{"compound": "Li2GeO3 (lithium metagermanate)", "space_group": "C2/m, no. 12", "system": "(10-1) face", "method": "r2SCAN", "surface energy [J/m²]": 0.86}
{"compound": "ScNbFeAl3 intermetallic", "space_group": "R-3m, no. 166", "system": "(11-26) face", "method": "r2SCAN", "surface energy [J/m²]": 1.84}
{"compound": "Sc2ZrTlP2S2", "space_group": "R-3m, no. 166", "system": "(0001) face", "method": "r2SCAN", "surface energy [J/m²]": 0.17}
{"compound": "Sc4Zr9S24 (scandium zirconium sulfide)", "space_group": "C2/m, no. 12", "system": "(001) face", "method": "r2SCAN", "remark": "may be polar", "surface energy [J/m²]": 0.27}
{"compound": "Sr2CaF6 (strontium calcium fluoride)", "space_group": "I4/mmm, no. 139", "system": "(102) face", "method": "r2SCAN+rVV10", "surface energy [J/m²]": 0.63}
{"compound": "LaO (lanthanum monoxide)", "space_group": "Cm, no. 8", "system": "(20-3) face", "method": "r2SCAN+rVV10", "surface energy [J/m²]": 1.14}
{"compound": "Al(NH3)PO4", "space_group": "P3, no. 143", "system": "(01-11) face", "method": "r2SCAN+D4", "remark": "may be polar", "surface energy [J/m²]": 1.09}
{"compound": "TiFeOsSi", "space_group": "F-43m", "system": "(311) surface, no spin", "method": "r2SCAN", "remark": "may be polar", "surface energy [J/m²]": 3.30}
{"compound": "Na4Hf3Ti9N16", "space_group": "Pm", "system": "(115) surface", "method": "r2SCAN", "surface energy [J/m²]": 1.19}
{"compound": "Th2CSe", "space_group": "R-3m, no. 166", "system": "(10-17) face", "method": "r2SCAN+rVV10", "surface energy [J/m²]": 1.45}
{"compound": "CuHgAlTe3 (copper mercury aluminum telluride)", "space_group": "C222, no. 21", "system": "(201) face", "method": "r2SCAN+rVV10", "surface energy [J/m²]": 0.45}
{"compound": "TaNb2O3 (tantalum niobium oxide)", "space_group": "P4/mmm, no. 123", "system": "(001) face", "method": "r2SCAN", "surface energy [J/m²]": 1.67}
{"compound": "Tl3NbS4 (thallium niobium sulfide)", "space_group": "Fdd2, no. 43", "system": "(110) face", "method": "r2SCAN+rVV10", "surface energy [J/m²]": 0.24}
{"compound": "AgSbO3 (silver antimonate)", "space_group": "C2/m, no. 12", "system": "(001) face", "method": "r2SCAN", "remark": "may be polar", "surface energy [J/m²]": 1.31}
{"compound": "Y7AlTcSi7O28", "space_group": "P1, no. 1", "system": "(011) face", "method": "r2SCAN", "surface energy [J/m²]": 1.24}
{"compound": "BaIrSb2 (barium iridium antimonide)", "space_group": "Cmcm, no. 63", "system": "(001) face", "method": "r2SCAN+rVV10", "surface energy [J/m²]": 0.83}